Calculated properties

PBEsol on r2SCAN geometries gives In in solid solution in WC (tungsten monocarbide) (space group P-6m2, No. 187) (chemical potentials bounded by the elemental phases or spontaneous vacancy formation, competing compounds not considered) (remark: the same calculation in r2SCAN missed its lab check) an equilibrium activation energy for diffusion by the W vacancy mechanism, relative to its most stable site (W-rich limit) of 10.12 eV and an equilibrium E_a for W-vacancy-assisted diffusion from the ground-state site, C-rich of 9.63 eV.